Relaxed structures from a DFT study of these cases:
- a 2-atom Nb cluster on bare α-Al2O3(0001)
- a single Nb adatom on bare α-Al2O3(0001)
- a 3-atom Nb cluster on bare α-Al2O3(0001)
- a 4-atom Nb cluster on bare α-Al2O3(0001)
- a 5-atom Nb cluster on bare α-Al2O3(0001)
- a 6-atom Nb cluster on bare α-Al2O3(0001)

They can include metastable forms and reference structures, such as a clean host or a free molecule. Learned potentials proposed many of the starting structures, and made any amorphous part.

A slab (Al56Nb3O84, net moment 3 μB), relaxed in rev-vdW-DF2 with the first 35 atoms held:
143
Lattice="12.5758 0 0 -6.2879 10.891 0 0 0 25.3" pbc="T T F"
Al 0.001 0 2
Al 8.085 1.556 2
Al 3.594 3.112 2
Al -0.897 4.668 2
Al 7.187 6.224 2
Al 2.696 7.78 2
Al -1.796 9.336 2
O 11.002 0.59 2.137
O 1.299 1.069 2.137
O 3.871 1.453 2.137
O 6.511 2.146 2.137
O 9.383 2.625 2.137
O -0.621 3.009 2.137
O 2.019 3.702 2.137
O 4.892 4.181 2.137
O 7.464 4.565 2.137
O -2.472 5.258 2.137
O 0.401 5.737 2.137
O 2.972 6.121 2.137
O 5.612 6.814 2.137
O -4.091 7.293 2.137
O -1.519 7.677 2.137
O 1.121 8.369 2.137
O 3.994 8.848 2.137
O 6.565 9.233 2.137
O -3.37 9.925 2.137
O -0.498 10.404 2.137
O 2.074 10.789 2.137
Al 5.39 1.038 3.002
Al 0.899 2.593 3.002
Al 8.984 4.149 3.002
Al 4.492 5.705 3.002
Al 0.001 7.261 3.002
Al -4.49 8.817 3.002
Al 3.594 10.373 3.002
Al 2.693 0.525 3.302
Al 10.777 2.065 3.292
Al 6.289 3.632 3.308
Al 1.806 5.184 3.298
Al -2.701 6.745 3.303
Al 5.39 8.296 3.306
Al 0.905 9.858 3.31
O 4.267 0.084 4.302
O 6.779 0.555 4.301
O 9.587 0.922 4.283
O -0.205 1.616 4.282
O 2.305 2.123 4.308
O 5.102 2.495 4.312
O 7.859 3.176 4.292
O 10.377 3.667 4.272
O 0.621 4.063 4.286
O 3.376 4.731 4.3
O 5.89 5.227 4.299
O 8.698 5.606 4.301
O -1.107 6.296 4.301
O 1.402 6.788 4.312
O 4.211 7.151 4.294
O 6.986 7.837 4.3
O -3.054 8.332 4.336
O -0.302 8.711 4.33
O 2.463 9.382 4.315
O 4.995 9.879 4.285
O -4.758 10.259 4.297
Al -0.911 4.654 5.119
Al 8.076 1.546 5.192
Al 3.6 3.128 5.22
Al 7.178 6.221 5.212
Al 2.724 7.763 5.231
Al -1.796 9.402 5.21
Al 6.294 10.874 5.175
Al 5.389 1.059 5.645
Al 0.934 2.575 5.629
Al 8.952 4.158 5.631
Al 4.504 5.704 5.629
Al 0.021 7.263 5.563
Al -4.482 8.803 5.631
Al 3.57 10.347 5.644
O 11.195 0.47 6.43
O 9.193 2.506 6.433
O -0.612 3.224 6.416
O 8.357 0.122 6.516
O 1.117 0.948 6.498
O 3.858 1.665 6.539
O 6.681 2.048 6.53
O 2.181 3.613 6.53
O 4.699 4.09 6.542
O 7.45 4.784 6.499
O -2.28 5.155 6.476
O 2.992 6.323 6.517
O 5.788 6.709 6.527
O 8.321 7.188 6.531
O 3.793 8.723 6.501
O 6.579 9.425 6.505
O -3.168 9.778 6.541
O -0.693 10.307 6.527
O 0.228 5.662 6.555
O 1.251 8.245 6.583
O -1.385 7.748 6.723
Al 10.77 2.038 7.271
Al 1.831 5.207 7.524
Al 5.373 8.313 7.54
Al 2.664 0.546 7.555
Al 6.311 3.633 7.552
Al -0.916 4.606 7.645
Al -2.746 6.685 7.569
Al 0.945 9.901 7.609
Al 8.117 1.59 7.814
Al 3.558 3.106 7.837
Al 7.188 6.2 7.823
Al 6.265 10.872 7.775
Al 2.707 7.834 7.879
Al -1.788 9.363 7.868
Al -0.045 7.289 8.298
O 10.488 3.503 8.487
O 9.68 1.135 8.637
O -0.403 1.578 8.574
O 1.536 6.671 8.645
O 5.125 9.805 8.626
O 6.988 0.5 8.719
O 2.406 2.026 8.709
O 5.099 2.713 8.71
O 7.746 3.125 8.667
O 0.525 4.217 8.749
O 3.155 4.633 8.724
O 6.062 5.109 8.71
O 8.713 5.755 8.683
O 4.219 7.361 8.718
O 6.787 7.738 8.692
O -2.906 8.202 8.717
O -0.257 8.951 8.712
O 2.368 9.382 8.706
O -4.789 10.478 8.69
O -2.212 10.89 8.718
O -1.233 6.043 8.803
Al 5.397 1.057 8.903
Al 4.48 5.694 8.864
Al -4.492 8.812 8.868
Al 8.999 4.161 9.329
Al 0.889 2.554 9.353
Al 3.647 10.376 9.41
Nb 10.863 2.155 10.202
Nb -0.706 4.636 10.48
Nb 10.869 0.7 11.929

A slab (Al56Nb4O84, net moment 2 μB), relaxed in r2SCAN+rVV10 with the first 35 atoms held:
144
Lattice="12.5758 0 0 -6.2879 10.891 0 0 0 25.3" pbc="T T F"
Al 0.001 0 2
Al 8.085 1.556 2
Al 3.594 3.112 2
Al -0.897 4.668 2
Al 7.187 6.224 2
Al 2.696 7.78 2
Al -1.796 9.336 2
O 11.002 0.59 2.137
O 1.299 1.069 2.137
O 3.871 1.453 2.137
O 6.511 2.146 2.137
O 9.383 2.625 2.137
O -0.621 3.009 2.137
O 2.019 3.702 2.137
O 4.892 4.181 2.137
O 7.464 4.565 2.137
O -2.472 5.258 2.137
O 0.401 5.737 2.137
O 2.972 6.121 2.137
O 5.612 6.814 2.137
O -4.091 7.293 2.137
O -1.519 7.677 2.137
O 1.121 8.369 2.137
O 3.994 8.848 2.137
O 6.565 9.233 2.137
O -3.37 9.925 2.137
O -0.498 10.404 2.137
O 2.074 10.789 2.137
Al 5.39 1.038 3.002
Al 0.899 2.593 3.002
Al 8.984 4.149 3.002
Al 4.492 5.705 3.002
Al 0.001 7.261 3.002
Al -4.49 8.817 3.002
Al 3.594 10.373 3.002
Al 2.689 0.52 3.285
Al 10.785 2.074 3.288
Al 6.291 3.636 3.285
Al 1.794 5.185 3.282
Al -2.694 6.74 3.288
Al 5.394 8.302 3.285
Al 0.899 9.849 3.275
O 4.277 0.059 4.28
O 6.79 0.574 4.279
O 9.603 0.935 4.275
O -0.201 1.621 4.276
O 2.321 2.115 4.297
O 5.098 2.491 4.29
O 7.854 3.162 4.301
O 10.38 3.669 4.288
O 0.616 4.039 4.28
O 3.379 4.736 4.279
O 5.893 5.231 4.287
O 8.69 5.595 4.286
O -1.116 6.285 4.287
O 1.398 6.782 4.262
O 4.209 7.154 4.27
O 6.968 7.837 4.289
O -3.1 8.333 4.277
O -0.298 8.725 4.283
O 2.482 9.405 4.258
O 5 9.895 4.282
O -4.778 10.268 4.281
Al 2.696 7.784 5.107
Al 0.008 0.009 5.188
Al 8.115 1.543 5.177
Al 3.592 3.142 5.194
Al -0.891 4.658 5.188
Al 7.186 6.222 5.188
Al -1.826 9.318 5.18
Al 5.382 1.039 5.493
Al 0.902 2.588 5.598
Al 8.983 4.15 5.6
Al 4.493 5.715 5.592
Al -0.017 7.247 5.611
Al -4.505 8.813 5.597
Al 3.626 10.376 5.617
O 8.361 0.109 6.433
O 1.312 8.277 6.394
O 3.804 8.73 6.447
O 11.204 0.496 6.451
O 1.127 0.972 6.489
O 3.949 1.619 6.542
O 9.174 2.516 6.48
O -0.604 3.213 6.491
O 2.208 3.582 6.489
O 4.701 4.1 6.48
O 7.464 4.768 6.491
O -2.298 5.148 6.486
O 0.224 5.627 6.457
O 2.966 6.331 6.458
O 5.764 6.709 6.511
O 8.295 7.198 6.496
O -1.514 7.917 6.473
O 6.568 9.439 6.489
O -3.202 9.802 6.475
O -0.675 10.36 6.488
O 6.602 1.967 6.579
Al 0.922 9.832 7.315
Al 2.675 0.491 7.517
Al 10.781 2.05 7.5
Al 6.287 3.651 7.524
Al 1.772 5.223 7.488
Al -2.66 6.744 7.511
Al 5.363 8.343 7.502
Al 2.668 7.79 7.618
Al 8.14 1.515 7.8
Al 3.581 3.144 7.799
Al -0.891 4.702 7.776
Al 7.191 6.241 7.768
Al -1.785 9.303 7.787
Al 6.244 10.884 7.781
Al 5.373 1.08 8.144
O 6.93 0.395 8.602
O 9.639 1.073 8.604
O -0.395 1.528 8.644
O 2.465 2.009 8.625
O 5.113 2.713 8.61
O 7.704 3.061 8.627
O -2.013 3.563 8.623
O 0.632 4.274 8.635
O 3.179 4.678 8.632
O 8.71 5.807 8.635
O -1.254 6.236 8.608
O 1.545 6.763 8.599
O 6.758 7.754 8.646
O -0.201 8.875 8.581
O 2.332 9.333 8.581
O 5.097 9.799 8.606
O -4.79 10.466 8.641
O -2.158 10.857 8.584
O 6.082 5.133 8.653
O 4.133 7.361 8.664
O -2.922 8.229 8.653
Al 0.894 2.607 8.768
Al 8.989 4.147 8.792
Al 4.507 5.702 8.818
Al -4.505 8.811 8.792
Al -0.032 7.218 9.386
Al 3.638 10.409 9.383
Nb 0.922 9.769 10.282
Nb 2.553 7.855 10.481
Nb 0.596 7.869 12.063
Nb 2.741 9.75 12.061

A slab (Al56Nb4O84, net moment 2 μB), relaxed in r2SCAN+rVV10 with the first 35 atoms held:
144
Lattice="12.5758 0 0 -6.2879 10.891 0 0 0 25.3" pbc="T T F"
Al 0.001 0 2
Al 8.085 1.556 2
Al 3.594 3.112 2
Al -0.897 4.668 2
Al 7.187 6.224 2
Al 2.696 7.78 2
Al -1.796 9.336 2
O 11.002 0.59 2.137
O 1.299 1.069 2.137
O 3.871 1.453 2.137
O 6.511 2.146 2.137
O 9.383 2.625 2.137
O -0.621 3.009 2.137
O 2.019 3.702 2.137
O 4.892 4.181 2.137
O 7.464 4.565 2.137
O -2.472 5.258 2.137
O 0.401 5.737 2.137
O 2.972 6.121 2.137
O 5.612 6.814 2.137
O -4.091 7.293 2.137
O -1.519 7.677 2.137
O 1.121 8.369 2.137
O 3.994 8.848 2.137
O 6.565 9.233 2.137
O -3.37 9.925 2.137
O -0.498 10.404 2.137
O 2.074 10.789 2.137
Al 5.39 1.038 3.002
Al 0.899 2.593 3.002
Al 8.984 4.149 3.002
Al 4.492 5.705 3.002
Al 0.001 7.261 3.002
Al -4.49 8.817 3.002
Al 3.594 10.373 3.002
Al 2.7 0.521 3.274
Al 10.776 2.078 3.286
Al 6.29 3.631 3.284
Al 1.796 5.187 3.282
Al -2.693 6.738 3.285
Al 5.386 8.294 3.285
Al 0.902 9.856 3.287
O 4.272 0.049 4.282
O 6.795 0.56 4.291
O 9.596 0.93 4.293
O -0.225 1.627 4.276
O 2.295 2.11 4.258
O 5.111 2.482 4.258
O 7.874 3.179 4.286
O 10.378 3.677 4.282
O 0.602 4.051 4.282
O 3.378 4.734 4.265
O 5.894 5.225 4.277
O 8.692 5.617 4.298
O -1.113 6.287 4.287
O 1.397 6.79 4.285
O 4.209 7.161 4.275
O 6.98 7.841 4.285
O -3.082 8.341 4.279
O -0.277 8.71 4.28
O 2.482 9.396 4.295
O 5.011 9.886 4.302
O -4.79 10.258 4.279
Al 3.602 3.111 5.117
Al -0.008 0.025 5.172
Al 8.089 1.567 5.195
Al -0.915 4.666 5.188
Al 7.166 6.213 5.197
Al 2.706 7.776 5.184
Al -1.77 9.327 5.174
Al -4.49 8.802 5.503
Al 5.415 1.036 5.611
Al 0.878 2.6 5.598
Al 8.982 4.157 5.599
Al 4.502 5.703 5.618
Al 0.006 7.264 5.582
Al 3.588 10.367 5.609
O 1.103 0.946 6.414
O 3.873 1.67 6.409
O 2.201 3.581 6.413
O 4.708 4.049 6.436
O 2.958 6.346 6.428
O 8.358 0.107 6.497
O 11.194 0.461 6.481
O 6.683 2.056 6.484
O 9.2 2.542 6.504
O -0.614 3.238 6.484
O 7.476 4.787 6.489
O -2.293 5.15 6.492
O 0.225 5.639 6.491
O 5.803 6.703 6.453
O 8.31 7.27 6.536
O -1.492 7.88 6.483
O 1.274 8.234 6.54
O 3.812 8.748 6.496
O -3.236 9.795 6.477
O -0.702 10.29 6.469
O 6.683 9.395 6.602
Al 2.694 0.547 7.282
Al 1.817 5.173 7.325
Al 10.793 2.079 7.504
Al 6.253 3.646 7.491
Al -2.674 6.733 7.516
Al 5.366 8.244 7.547
Al 0.884 9.881 7.519
Al 3.579 3.103 7.662
Al 0.001 0.04 7.796
Al 8.041 1.557 7.787
Al -0.849 4.632 7.797
Al 7.141 6.198 7.808
Al 2.719 7.75 7.789
Al -1.779 9.353 7.768
Al -4.527 8.793 8.19
O 3.213 4.697 8.448
O 2.413 1.95 8.497
O 4.098 0.047 8.553
O 6.892 0.477 8.633
O 9.59 1.136 8.629
O -0.37 1.569 8.598
O 6.003 5.105 8.61
O 8.706 5.796 8.621
O -1.261 6.178 8.635
O 4.217 7.298 8.622
O 6.779 7.735 8.633
O -2.932 8.262 8.581
O 2.293 9.292 8.644
O 5.168 9.795 8.634
O -4.706 10.49 8.636
O 5.025 2.705 8.687
O 7.654 3.089 8.651
O -2.005 3.563 8.655
O 0.719 4.204 8.669
O 1.589 6.61 8.685
Al 0.018 7.279 8.712
O -0.286 8.938 8.66
Al 8.982 4.138 8.759
Al 3.589 10.37 8.812
Al 5.386 1.047 9.289
Al 0.883 2.53 9.327
Al 4.523 5.714 9.306
Nb 2.808 0.715 10.246
Nb 2.247 4.713 10.341
Nb 4.3 3.171 10.864
Nb 2.135 2.493 11.825

A slab (Al56Nb4O84, net moment 2 μB), relaxed in r2SCAN+rVV10 with the first 35 atoms held:
144
Lattice="12.5758 0 0 -6.2879 10.891 0 0 0 25.3" pbc="T T F"
Al 0.001 0 2
Al 8.085 1.556 2
Al 3.594 3.112 2
Al -0.897 4.668 2
Al 7.187 6.224 2
Al 2.696 7.78 2
Al -1.796 9.336 2
O 11.002 0.59 2.137
O 1.299 1.069 2.137
O 3.871 1.453 2.137
O 6.511 2.146 2.137
O 9.383 2.625 2.137
O -0.621 3.009 2.137
O 2.019 3.702 2.137
O 4.892 4.181 2.137
O 7.464 4.565 2.137
O -2.472 5.258 2.137
O 0.401 5.737 2.137
O 2.972 6.121 2.137
O 5.612 6.814 2.137
O -4.091 7.293 2.137
O -1.519 7.677 2.137
O 1.121 8.369 2.137
O 3.994 8.848 2.137
O 6.565 9.233 2.137
O -3.37 9.925 2.137
O -0.498 10.404 2.137
O 2.074 10.789 2.137
Al 5.39 1.038 3.002
Al 0.899 2.593 3.002
Al 8.984 4.149 3.002
Al 4.492 5.705 3.002
Al 0.001 7.261 3.002
Al -4.49 8.817 3.002
Al 3.594 10.373 3.002
Al 2.699 0.514 3.288
Al 10.776 2.076 3.278
Al 6.29 3.627 3.277
Al 1.796 5.192 3.284
Al -2.69 6.745 3.286
Al 5.387 8.3 3.286
Al 0.898 9.852 3.286
O 4.273 0.061 4.288
O 6.784 0.556 4.259
O 9.6 0.932 4.262
O -0.202 1.612 4.286
O 2.295 2.112 4.286
O 5.097 2.498 4.277
O 7.871 3.184 4.255
O 10.403 3.678 4.283
O 0.612 4.045 4.279
O 3.372 4.715 4.29
O 5.889 5.244 4.282
O 8.709 5.608 4.277
O -1.107 6.294 4.276
O 1.417 6.781 4.294
O 4.2 7.147 4.285
O 6.955 7.84 4.307
O -3.098 8.347 4.292
O -0.286 8.707 4.284
O 2.477 9.396 4.28
O 4.99 9.884 4.272
O -4.787 10.285 4.31
Al 8.082 1.553 5.121
Al 3.594 3.085 5.192
Al -0.889 4.7 5.185
Al 7.211 6.221 5.179
Al 2.697 7.794 5.204
Al -1.79 9.331 5.195
Al 6.252 10.869 5.182
Al 0.903 2.599 5.519
Al 4.476 5.709 5.519
Al 5.388 1.013 5.614
Al 9.001 4.167 5.599
Al 0.009 7.268 5.605
Al -4.491 8.83 5.617
Al 3.575 10.358 5.621
O 8.349 0.125 6.441
O 11.196 0.487 6.427
O 6.703 2.041 6.402
O 9.19 2.524 6.403
O 7.459 4.799 6.415
O 3.892 1.686 6.474
O -0.587 3.191 6.485
O 2.151 3.555 6.513
O 4.714 4.116 6.482
O -2.266 5.135 6.475
O 0.219 5.643 6.478
O 3.028 6.29 6.529
O 8.277 7.192 6.484
O -1.508 7.878 6.497
O 1.31 8.254 6.494
O 3.806 8.736 6.457
O 6.569 9.467 6.498
O -3.193 9.832 6.501
O -0.666 10.289 6.474
O 1.101 1.097 6.627
O 5.696 6.631 6.61
Al 10.744 2.066 7.304
Al 6.329 3.619 7.299
Al 1.789 5.187 7.536
Al -2.693 6.723 7.509
Al 0.928 9.878 7.501
Al 2.755 0.515 7.561
Al 5.352 8.348 7.556
Al 8.072 1.568 7.673
Al 3.636 3.081 7.808
Al -0.926 4.66 7.792
Al 7.233 6.196 7.807
Al 2.699 7.841 7.818
Al -1.769 9.357 7.783
Al 6.236 10.879 7.821
Al 0.934 2.544 8.241
Al 4.517 5.75 8.244
O 9.633 1.123 8.493
O 7.692 3.156 8.489
O 6.991 0.492 8.632
O 2.509 2.001 8.649
O 5.215 2.649 8.579
O 10.49 3.509 8.611
O 0.611 4.199 8.584
O 3.25 4.641 8.58
O 8.744 5.745 8.601
O 1.573 6.683 8.635
O 4.21 7.38 8.642
O 6.801 7.744 8.634
O -2.91 8.233 8.632
O 2.325 9.373 8.626
O 5.088 9.817 8.633
O -4.78 10.473 8.648
O -2.129 10.882 8.643
O -0.459 1.569 8.653
O 6.071 5.045 8.653
O -1.289 6.181 8.657
O -0.254 8.929 8.651
Al 0.001 7.265 8.803
Al -4.484 8.818 8.832
Al 5.407 1.01 9.288
Al 8.962 4.172 9.34
Al 3.572 10.368 9.348
Nb 10.402 1.986 10.263
Nb 6.468 3.334 10.295
Nb 7.652 1.023 10.947
Nb 8.533 3.058 11.815

A slab (Al56Nb4O84), relaxed in r2SCAN+rVV10 with the first 35 atoms held:
144
Lattice="12.5758 0 0 -6.2879 10.891 0 0 0 25.3" pbc="T T F"
Al 0.001 0 2
Al 8.085 1.556 2
Al 3.594 3.112 2
Al -0.897 4.668 2
Al 7.187 6.224 2
Al 2.696 7.78 2
Al -1.796 9.336 2
O 11.002 0.59 2.137
O 1.299 1.069 2.137
O 3.871 1.453 2.137
O 6.511 2.146 2.137
O 9.383 2.625 2.137
O -0.621 3.009 2.137
O 2.019 3.702 2.137
O 4.892 4.181 2.137
O 7.464 4.565 2.137
O -2.472 5.258 2.137
O 0.401 5.737 2.137
O 2.972 6.121 2.137
O 5.612 6.814 2.137
O -4.091 7.293 2.137
O -1.519 7.677 2.137
O 1.121 8.369 2.137
O 3.994 8.848 2.137
O 6.565 9.233 2.137
O -3.37 9.925 2.137
O -0.498 10.404 2.137
O 2.074 10.789 2.137
Al 5.39 1.038 3.002
Al 0.899 2.593 3.002
Al 8.984 4.149 3.002
Al 4.492 5.705 3.002
Al 0.001 7.261 3.002
Al -4.49 8.817 3.002
Al 3.594 10.373 3.002
Al 2.692 0.518 3.285
Al 10.779 2.074 3.287
Al 6.29 3.624 3.283
Al 1.793 5.188 3.287
Al -2.688 6.744 3.272
Al 5.39 8.305 3.281
Al 0.901 9.854 3.284
O 4.277 0.076 4.277
O 6.788 0.571 4.282
O 9.595 0.929 4.278
O -0.216 1.614 4.288
O 2.297 2.109 4.286
O 5.092 2.51 4.306
O 7.866 3.172 4.282
O 10.387 3.667 4.277
O 0.617 4.037 4.279
O 3.383 4.726 4.3
O 5.884 5.232 4.278
O 8.703 5.595 4.256
O -1.102 6.285 4.268
O 1.42 6.781 4.294
O 4.2 7.154 4.293
O 6.958 7.836 4.271
O -3.094 8.345 4.267
O -0.275 8.72 4.271
O 2.484 9.403 4.276
O 4.994 9.895 4.279
O -4.784 10.266 4.289
Al 7.205 6.212 5.107
Al -1.79 9.344 5.147
Al 8.092 1.549 5.183
Al 3.561 3.101 5.197
Al -0.888 4.667 5.16
Al 2.698 7.809 5.199
Al 6.276 10.887 5.19
Al 4.481 5.716 5.539
Al 5.395 1.049 5.587
Al 0.886 2.581 5.601
Al 8.984 4.118 5.606
Al 0.033 7.253 5.609
Al -4.499 8.843 5.606
Al 3.595 10.379 5.593
O 7.465 4.787 6.44
O -2.292 5.156 6.424
O 8.29 7.178 6.399
O -1.513 7.899 6.402
O 8.371 0.101 6.482
O 11.174 0.467 6.499
O 1.114 0.957 6.484
O 3.894 1.669 6.511
O 6.679 2.044 6.49
O 9.199 2.501 6.458
O -0.627 3.21 6.485
O 2.188 3.573 6.489
O 0.208 5.619 6.469
O 3.015 6.301 6.542
O 5.762 6.703 6.513
O 1.327 8.258 6.463
O 3.809 8.764 6.487
O 6.557 9.416 6.481
O -3.171 9.809 6.465
O -0.68 10.323 6.475
O 4.722 4.186 6.585
Al -2.681 6.758 7.238
Al 2.679 0.473 7.503
Al 10.762 2.091 7.504
Al 6.342 3.627 7.522
Al 1.741 5.198 7.543
Al 5.387 8.314 7.504
Al 0.904 9.842 7.48
Al 7.215 6.23 7.627
Al -0.935 4.66 7.742
Al -1.786 9.309 7.717
Al 8.101 1.57 7.769
Al 3.567 3.101 7.805
Al 2.665 7.774 7.811
Al -6.266 10.866 7.777
Al 4.481 5.672 8.312
O -1.282 6.258 8.541
O -2.947 8.148 8.545
O 6.97 0.449 8.619
O 9.611 1.136 8.643
O -0.403 1.513 8.633
O 2.456 1.975 8.648
O 5.118 2.701 8.637
O 7.724 3.1 8.612
O 10.489 3.604 8.614
O 0.57 4.243 8.647
O 3.161 4.635 8.634
O 6.113 5.175 8.649
O 8.715 5.772 8.567
O 1.497 6.699 8.646
O 4.238 7.345 8.598
O -0.275 8.894 8.567
O 2.3 9.311 8.648
O -4.752 10.404 8.593
Al 5.389 1.031 8.707
O 6.932 7.671 8.719
O 5.192 9.76 8.658
O -2.186 10.809 8.662
Al 0.885 2.588 8.804
Al 3.613 10.368 8.767
Al 8.959 4.098 9.305
Al -0.002 7.326 9.254
Al -4.431 8.875 9.341
Nb -2.594 6.694 10.179
Nb 7.495 6.337 10.47
Nb -2.057 8.817 11.434
Nb -4.124 8.101 11.962

A slab (Al56Nb4O84, net moment 2 μB), relaxed in r2SCAN+rVV10 with the first 35 atoms held:
144
Lattice="12.5758 0 0 -6.2879 10.891 0 0 0 25.3" pbc="T T F"
Al 0.001 0 2
Al 8.085 1.556 2
Al 3.594 3.112 2
Al -0.897 4.668 2
Al 7.187 6.224 2
Al 2.696 7.78 2
Al -1.796 9.336 2
O 11.002 0.59 2.137
O 1.299 1.069 2.137
O 3.871 1.453 2.137
O 6.511 2.146 2.137
O 9.383 2.625 2.137
O -0.621 3.009 2.137
O 2.019 3.702 2.137
O 4.892 4.181 2.137
O 7.464 4.565 2.137
O -2.472 5.258 2.137
O 0.401 5.737 2.137
O 2.972 6.121 2.137
O 5.612 6.814 2.137
O -4.091 7.293 2.137
O -1.519 7.677 2.137
O 1.121 8.369 2.137
O 3.994 8.848 2.137
O 6.565 9.233 2.137
O -3.37 9.925 2.137
O -0.498 10.404 2.137
O 2.074 10.789 2.137
Al 5.39 1.038 3.002
Al 0.899 2.593 3.002
Al 8.984 4.149 3.002
Al 4.492 5.705 3.002
Al 0.001 7.261 3.002
Al -4.49 8.817 3.002
Al 3.594 10.373 3.002
Al 2.697 0.523 3.287
Al 10.777 2.072 3.282
Al 6.288 3.628 3.289
Al 1.801 5.19 3.285
Al -2.695 6.739 3.275
Al 5.384 8.299 3.286
Al 0.904 9.853 3.288
O 4.26 0.05 4.305
O 6.786 0.557 4.288
O 9.597 0.929 4.281
O -0.213 1.622 4.28
O 2.302 2.119 4.287
O 5.096 2.483 4.287
O 7.867 3.172 4.289
O 10.381 3.668 4.258
O 0.616 4.04 4.268
O 3.375 4.726 4.288
O 5.884 5.221 4.277
O 8.684 5.613 4.281
O -1.113 6.294 4.258
O 1.407 6.785 4.281
O 4.205 7.157 4.281
O 6.972 7.84 4.281
O -3.092 8.353 4.282
O -0.277 8.714 4.275
O 2.492 9.401 4.276
O 5.014 9.896 4.295
O -4.781 10.27 4.29
Al -0.9 4.672 5.099
Al -0.001 0.026 5.195
Al 8.09 1.544 5.188
Al 3.593 3.112 5.188
Al 7.159 6.208 5.179
Al 2.703 7.789 5.186
Al -1.766 9.321 5.178
Al -4.501 8.821 5.504
Al 5.389 1.038 5.603
Al 0.901 2.599 5.595
Al 8.963 4.133 5.606
Al 4.48 5.704 5.596
Al 0.031 7.265 5.612
Al 3.597 10.37 5.599
O -2.288 5.153 6.387
O 0.216 5.613 6.431
O -1.52 7.893 6.431
O 8.378 0.105 6.492
O 11.189 0.474 6.49
O 1.11 0.985 6.478
O 3.869 1.658 6.496
O 6.686 2.038 6.485
O 9.214 2.519 6.465
O -0.628 3.216 6.46
O 2.171 3.6 6.509
O 4.702 4.087 6.494
O 7.47 4.808 6.475
O 2.977 6.33 6.485
O 5.782 6.693 6.473
O 8.31 7.245 6.49
O 1.319 8.277 6.453
O 3.819 8.754 6.487
O 6.633 9.409 6.533
O -0.707 10.297 6.488
O -3.281 9.744 6.594
Al -2.671 6.718 7.311
Al 2.688 0.546 7.53
Al 10.763 2.103 7.489
Al 6.319 3.637 7.505
Al 1.776 5.231 7.488
Al 5.373 8.279 7.511
Al 0.9 9.831 7.504
Al -0.92 4.671 7.601
Al -0.007 0.034 7.796
Al 8.093 1.59 7.773
Al 3.594 3.132 7.77
Al 7.194 6.201 7.786
Al 2.656 7.779 7.778
Al -1.743 9.299 7.805
Al -4.49 8.86 8.193
O -1.281 6.213 8.503
O 6.969 0.455 8.625
O 9.617 1.167 8.638
O -0.407 1.57 8.629
O 5.117 2.7 8.635
O 7.734 3.131 8.593
O -2.014 3.661 8.645
O 3.167 4.649 8.644
O 6.061 5.122 8.65
O 8.775 5.786 8.599
O 1.508 6.688 8.597
O 4.195 7.359 8.637
O 6.822 7.756 8.579
O -2.931 8.171 8.631
O -0.246 8.848 8.62
O 2.301 9.312 8.642
O 5.159 9.794 8.623
O -4.769 10.497 8.619
O -2.178 10.847 8.633
O 2.473 2.035 8.656
O 0.538 4.272 8.671
Al 5.396 1.041 8.801
Al 4.48 5.705 8.803
Al 3.589 10.391 8.785
Al 0.901 2.609 8.869
Al 8.956 4.127 9.338
Al 0.008 7.251 9.307
Nb -2.657 6.631 10.326
Nb -1.041 4.822 10.459
Nb 9.255 4.454 12.002
Nb -1.832 5.816 12.816
